Calculated properties

[transition-state theory with Eckart tunneling on r2SCAN-D4//ωB97X-D3(BJ)] gas-phase ligand exchange NbCp(CO)4 + Al(CH3)3 → Nb(CH3)(CO)4 + Al(CH3)2Cp (remark: not checked against measurements; part of the path wasn't followed, so the barrier may be higher): log₁₀[k∞(100 °C)/(cm³ molec⁻¹ s⁻¹)] = -40.8, log₁₀[k∞(200 °C)/(cm³ molec⁻¹ s⁻¹)] = -34.1, log₁₀[k∞(300 °C)/(cm³ molec⁻¹ s⁻¹)] = -30.7, log₁₀[k∞(400 °C)/(cm³ molec⁻¹ s⁻¹)] = -28.5
[transition-state theory with Eckart tunneling on r2SCAN-D4//ωB97X-D3(BJ)] gas-phase reaction Ni(CH₂CHCH₂)₂ + HI → Ni(CH₂CHCH₂)I + CH₃CHCH₂ (remark: the same calculation in ωB97M-V missed its lab check on rates): log₁₀[k∞(100 °C)/(cm³ molec⁻¹ s⁻¹)] = -11.0, log₁₀[k∞(200 °C)/(cm³ molec⁻¹ s⁻¹)] = -11.4, log₁₀[k∞(300 °C)/(cm³ molec⁻¹ s⁻¹)] = -11.7, log₁₀[k∞(400 °C)/(cm³ molec⁻¹ s⁻¹)] = -11.8
[transition-state theory with Eckart tunneling on PBE0-D3(BJ)//ωB97X-D3(BJ)] gas-phase abstraction Sc(MeCp)3 + OH → Sc(cyclo[C(CH2)CHCHCHCH])(MeCp)2 + H2O (remark: not checked against measurements; in ωB97M-V at 300 °C it's limited by collisions, so only an upper bound; overstated, as the saddle lies below the reactants): log₁₀[k∞(100 °C)/(cm³ molec⁻¹ s⁻¹)] = -9.3, log₁₀[k∞(200 °C)/(cm³ molec⁻¹ s⁻¹)] = -9.2, log₁₀[k∞(300 °C)/(cm³ molec⁻¹ s⁻¹)] = -9.2, log₁₀[k∞(400 °C)/(cm³ molec⁻¹ s⁻¹)] = -9.1
[transition-state theory with Eckart tunneling on PBE0-D3(BJ)//ωB97X-D3(BJ)] vapor-phase conversion of RuCl₂(CO)₂ into Ru(NH₂)₂Cl₂(CO)₂ via N₂H₄ oxidative addition (remark: the same calculation in ωB97M-V missed its lab check on rates; spin-contaminated; may be far slower at low pressure; the pair may be trapped as a complex): log₁₀[k∞(100 °C)/(cm³ molec⁻¹ s⁻¹)] = -20.5, log₁₀[k∞(200 °C)/(cm³ molec⁻¹ s⁻¹)] = -19.2, log₁₀[k∞(300 °C)/(cm³ molec⁻¹ s⁻¹)] = -18.3, log₁₀[k∞(400 °C)/(cm³ molec⁻¹ s⁻¹)] = -17.6
[transition-state theory with Eckart tunneling on ωB97M-V//ωB97X-D3(BJ)] gas-phase reaction GeCl₄ + (CH₃)₃CNH₂ → GeCl₃NHC(CH₃)₃ + HCl (remark: this method missed its lab check on rates): log₁₀[k∞(100 °C)/(cm³ molec⁻¹ s⁻¹)] = -21.3, log₁₀[k∞(200 °C)/(cm³ molec⁻¹ s⁻¹)] = -20.0, log₁₀[k∞(300 °C)/(cm³ molec⁻¹ s⁻¹)] = -19.2, log₁₀[k∞(400 °C)/(cm³ molec⁻¹ s⁻¹)] = -18.6
[transition-state theory with Eckart tunneling on PBE0-D3(BJ)//ωB97X-D3(BJ)] the gas-phase silylation SiBr4 + SiH2Cl2 → SiHCl2SiBr3 + HBr (remark: not checked against measurements): log₁₀[k∞(100 °C)/(cm³ molec⁻¹ s⁻¹)] = -46.6, log₁₀[k∞(200 °C)/(cm³ molec⁻¹ s⁻¹)] = -39.8, log₁₀[k∞(300 °C)/(cm³ molec⁻¹ s⁻¹)] = -35.3, log₁₀[k∞(400 °C)/(cm³ molec⁻¹ s⁻¹)] = -32.1
[transition-state theory with Eckart tunneling on PW6B95-D3(BJ)//ωB97X-D3(BJ)] gas-phase reaction Rh(CH₂CHCH₂)(CO)₂ + HBr → RhBr(CO)₂ + CH₃CHCH₂ (remark: the same calculation in ωB97M-V missed its lab check on rates): log₁₀[k∞(100 °C)/(cm³ molec⁻¹ s⁻¹)] = -20.1, log₁₀[k∞(200 °C)/(cm³ molec⁻¹ s⁻¹)] = -18.8, log₁₀[k∞(300 °C)/(cm³ molec⁻¹ s⁻¹)] = -17.8, log₁₀[k∞(400 °C)/(cm³ molec⁻¹ s⁻¹)] = -17.2
[transition-state theory with Eckart tunneling on PW6B95-D3(BJ)//ωB97X-D3(BJ)] the gas-phase silylation Rh(acac)(cod) + SiH2Cl2 → Rh(SiHCl2)(cod) + Hacac, Hacac: acetylacetone (enol), acac: acetylacetonate, cod: 1,5-cyclooctadiene (remark: not checked against measurements): log₁₀[k∞(100 °C)/(cm³ molec⁻¹ s⁻¹)] = -24.7, log₁₀[k∞(200 °C)/(cm³ molec⁻¹ s⁻¹)] = -22.6, log₁₀[k∞(300 °C)/(cm³ molec⁻¹ s⁻¹)] = -21.2, log₁₀[k∞(400 °C)/(cm³ molec⁻¹ s⁻¹)] = -20.2
[transition-state theory with Eckart tunneling on ωB97M-V//ωB97X-D3(BJ)] the gas-phase addition MoOCl3 + SiH2Cl2 → Mo(SiH2ClO)Cl4 (remark: not checked against measurements; may be far slower at low pressure): log₁₀[k∞(100 °C)/(cm³ molec⁻¹ s⁻¹)] = -24.5, log₁₀[k∞(200 °C)/(cm³ molec⁻¹ s⁻¹)] = -22.6, log₁₀[k∞(300 °C)/(cm³ molec⁻¹ s⁻¹)] = -21.4, log₁₀[k∞(400 °C)/(cm³ molec⁻¹ s⁻¹)] = -20.5
[transition-state theory with Eckart tunneling on ωB97M-V//ωB97X-D3(BJ)] gas-phase metathesis SiH₂(CH₂CH₃)(N(CH₃)₂) + Zn(C₂H₅)₂ → SiH(CH₂CH₃)₂(N(CH₃)₂) + ZnH(C₂H₅) (remark: not checked against measurements): log₁₀[k∞(100 °C)/(cm³ molec⁻¹ s⁻¹)] = -28.5, log₁₀[k∞(200 °C)/(cm³ molec⁻¹ s⁻¹)] = -26.0, log₁₀[k∞(300 °C)/(cm³ molec⁻¹ s⁻¹)] = -24.4, log₁₀[k∞(400 °C)/(cm³ molec⁻¹ s⁻¹)] = -23.2
[transition-state theory with Eckart tunneling on r2SCAN-D4//ωB97X-D3(BJ)] gas-phase protolysis Ru(CH2CHCH2)2(cod) + HCOOH → Ru(CH2CHCH2)(HCOO)(cod) + CH3CHCH2, cod: 1,5-cyclooctadiene (remark: the same calculation in ωB97M-V missed its lab check on rates; part of the path wasn't followed, so the barrier may be higher; a far lower saddle may exist): log₁₀[k∞(100 °C)/(cm³ molec⁻¹ s⁻¹)] = -18.4, log₁₀[k∞(200 °C)/(cm³ molec⁻¹ s⁻¹)] = -17.7, log₁₀[k∞(300 °C)/(cm³ molec⁻¹ s⁻¹)] = -17.2, log₁₀[k∞(400 °C)/(cm³ molec⁻¹ s⁻¹)] = -16.7
[transition-state theory with Eckart tunneling on CCSD(T)//ωB97X-D3(BJ)] insertion B(CH₃)₃(g) + GeH₂(g) → CH₃B(CH₃)GeH₂CH₃(g) (remark: the same calculation in ωB97M-V missed its lab check on rates; overstated, as the saddle lies below the reactants; may be far slower at low pressure; its basis overbinds saddles with such heavy atoms, so the barrier is probably too low): log₁₀[k∞(100 °C)/(cm³ molec⁻¹ s⁻¹)] = -9.4, log₁₀[k∞(200 °C)/(cm³ molec⁻¹ s⁻¹)] = -9.4, log₁₀[k∞(300 °C)/(cm³ molec⁻¹ s⁻¹)] = -9.8, log₁₀[k∞(400 °C)/(cm³ molec⁻¹ s⁻¹)] = -10.2
[transition-state theory with Eckart tunneling on PBE0-D3(BJ)//ωB97X-D3(BJ)] gas-phase oxidative addition of CH₄ at Rh(hfac)(CO)₂ to form RhH(hfac)(CH₃)(CO)₂, hfac: hexafluoroacetylacetonate (remark: the same calculation in ωB97M-V missed its lab check on rates; may be far slower at low pressure): log₁₀[k∞(100 °C)/(cm³ molec⁻¹ s⁻¹)] = -34.2, log₁₀[k∞(200 °C)/(cm³ molec⁻¹ s⁻¹)] = -29.6, log₁₀[k∞(300 °C)/(cm³ molec⁻¹ s⁻¹)] = -26.5, log₁₀[k∞(400 °C)/(cm³ molec⁻¹ s⁻¹)] = -24.3
[transition-state theory with Eckart tunneling on PW6B95-D3(BJ)//ωB97X-D3(BJ)] abstraction Zn(C₂H₅)₂(g) + O(g) → Zn(CH₃CH)(C₂H₅)(g) + OH(g) (remark: in ωB97M-V at 300 °C it's limited by collisions, so only an upper bound; overstated, as the saddle lies below the reactants; the pair may be trapped as a complex): log₁₀[k∞(100 °C)/(cm³ molec⁻¹ s⁻¹)] = -9.2, log₁₀[k∞(200 °C)/(cm³ molec⁻¹ s⁻¹)] = -9.2, log₁₀[k∞(300 °C)/(cm³ molec⁻¹ s⁻¹)] = -9.1, log₁₀[k∞(400 °C)/(cm³ molec⁻¹ s⁻¹)] = -9.1
[transition-state theory with Eckart tunneling on PBE0-D3(BJ)//ωB97X-D3(BJ)] the gas-phase reaction Hf(CH3O)3Cp + SiH3NHSiH3 → Hf(N(SiH3)2)(CH3O)3 + CpH, second reactant: a molecular model of an imide bridge; surface modeled: silicon nitride (remark: not checked against measurements): log₁₀[k∞(100 °C)/(cm³ molec⁻¹ s⁻¹)] = -28.2, log₁₀[k∞(200 °C)/(cm³ molec⁻¹ s⁻¹)] = -25.6, log₁₀[k∞(300 °C)/(cm³ molec⁻¹ s⁻¹)] = -23.9, log₁₀[k∞(400 °C)/(cm³ molec⁻¹ s⁻¹)] = -22.7
[transition-state theory with Eckart tunneling on ωB97M-V//ωB97X-D3(BJ)] the gas-phase protolysis WOCl3I + HI → WOCl2I2 + HCl (remark: this method missed its lab check on rates): log₁₀[k∞(100 °C)/(cm³ molec⁻¹ s⁻¹)] = -22.2, log₁₀[k∞(200 °C)/(cm³ molec⁻¹ s⁻¹)] = -20.4, log₁₀[k∞(300 °C)/(cm³ molec⁻¹ s⁻¹)] = -19.3, log₁₀[k∞(400 °C)/(cm³ molec⁻¹ s⁻¹)] = -18.4
[transition-state theory with Eckart tunneling on PBE0-D3(BJ)//ωB97X-D3(BJ) (ωB97X-V for some structures)] gas-phase oxygen transfer Ru(cymene) + N2O → RuO(cymene) + N2, cymene: p-cymene (remark: the same calculation in ωB97M-V missed its lab check on rates; needs a change of spin, so may be far slower; overstated, as the saddle lies below the reactants; a far lower saddle may exist): log10 k (k in cm³ molecule⁻¹ s⁻¹, 100 °C, triplet path, high-pressure limit) = -10.9, log10 k (k in cm³ molecule⁻¹ s⁻¹, 200 °C, triplet path, high-pressure limit) = -11.7, log10 k (k in cm³ molecule⁻¹ s⁻¹, 300 °C, triplet path, high-pressure limit) = -12.2, log10 k (k in cm³ molecule⁻¹ s⁻¹, 400 °C, triplet path, high-pressure limit) = -12.5
[transition-state theory with Eckart tunneling on PW6B95-D3(BJ)//ωB97X-D3(BJ)] gas-phase reaction Si(OCH₃)₂(OH)₂ + H₂O → Si(OCH₃)(OH)₃ + CH₃OH (remark: the same calculation in ωB97M-V missed its lab check on rates): log₁₀[k∞(100 °C)/(cm³ molec⁻¹ s⁻¹)] = -26.2, log₁₀[k∞(200 °C)/(cm³ molec⁻¹ s⁻¹)] = -23.8, log₁₀[k∞(300 °C)/(cm³ molec⁻¹ s⁻¹)] = -22.2, log₁₀[k∞(400 °C)/(cm³ molec⁻¹ s⁻¹)] = -21.1
[transition-state theory with Eckart tunneling on PBE0-D3(BJ)//ωB97X-D3(BJ)] exchange reaction Al(CH₃)₂Cl(g) + SiH(CH₃)₃(g) → AlH(CH₃)₂(g) + SiCl(CH₃)₃(g) (remark: not checked against measurements): log₁₀[k∞(100 °C)/(cm³ molec⁻¹ s⁻¹)] = -23.8, log₁₀[k∞(200 °C)/(cm³ molec⁻¹ s⁻¹)] = -22.0, log₁₀[k∞(300 °C)/(cm³ molec⁻¹ s⁻¹)] = -20.8, log₁₀[k∞(400 °C)/(cm³ molec⁻¹ s⁻¹)] = -19.9
[transition-state theory with Eckart tunneling on r2SCAN-D4//ωB97X-D3(BJ)] gas-phase protolysis Cu(P(CH3)3)Cp + CH3OH → Cu(P(CH3)3)(CH3O) + CpH (remark: the same calculation in ωB97M-V missed its lab check on rates): log₁₀[k∞(100 °C)/(cm³ molec⁻¹ s⁻¹)] = -20.9, log₁₀[k∞(200 °C)/(cm³ molec⁻¹ s⁻¹)] = -19.6, log₁₀[k∞(300 °C)/(cm³ molec⁻¹ s⁻¹)] = -18.7, log₁₀[k∞(400 °C)/(cm³ molec⁻¹ s⁻¹)] = -18.1
[transition-state theory with Eckart tunneling on ωB97M-V//ωB97X-D3(BJ)] the gas-phase protolysis MoHCp(CO)3 + HCl → MoCpCl(CO)3 + H2 (remark: this method missed its lab check on rates): log₁₀[k∞(100 °C)/(cm³ molec⁻¹ s⁻¹)] = -33.1, log₁₀[k∞(200 °C)/(cm³ molec⁻¹ s⁻¹)] = -28.7, log₁₀[k∞(300 °C)/(cm³ molec⁻¹ s⁻¹)] = -25.9, log₁₀[k∞(400 °C)/(cm³ molec⁻¹ s⁻¹)] = -23.9
[transition-state theory with Eckart tunneling on PBE0-D3(BJ)//ωB97X-D3(BJ)] gas-phase oxidative addition of HF at Rh(C₂H₄)(acac) to form RhH(C₂H₄)(acac)F, acac: acetylacetonate (remark: the same calculation in ωB97M-V missed its lab check on rates; may be far slower at low pressure): log₁₀[k∞(100 °C)/(cm³ molec⁻¹ s⁻¹)] = -14.7, log₁₀[k∞(200 °C)/(cm³ molec⁻¹ s⁻¹)] = -14.4, log₁₀[k∞(300 °C)/(cm³ molec⁻¹ s⁻¹)] = -14.2, log₁₀[k∞(400 °C)/(cm³ molec⁻¹ s⁻¹)] = -14.0
[transition-state theory with Eckart tunneling on PBE0-D3(BJ)//ωB97X-D3(BJ)] the gas-phase ligand exchange RuH(O)F3 + BH3 → RuH2(O)F2 + BH2F (remark: not checked against measurements; a species has a lower, rearranged form; overstated, as the saddle lies below the reactants): log₁₀[k∞(100 °C)/(cm³ molec⁻¹ s⁻¹)] = -11.5, log₁₀[k∞(200 °C)/(cm³ molec⁻¹ s⁻¹)] = -11.7, log₁₀[k∞(300 °C)/(cm³ molec⁻¹ s⁻¹)] = -11.8, log₁₀[k∞(400 °C)/(cm³ molec⁻¹ s⁻¹)] = -11.9
[transition-state theory with Eckart tunneling on PBE0-D3(BJ)//ωB97X-D3(BJ)] exchange reaction NbBr₅(g) + SiCl₄(g) → NbBr₄Cl(g) + SiBrCl₃(g) (remark: not checked against measurements): log₁₀[k∞(100 °C)/(cm³ molec⁻¹ s⁻¹)] = -27.9, log₁₀[k∞(200 °C)/(cm³ molec⁻¹ s⁻¹)] = -25.2, log₁₀[k∞(300 °C)/(cm³ molec⁻¹ s⁻¹)] = -23.5, log₁₀[k∞(400 °C)/(cm³ molec⁻¹ s⁻¹)] = -22.2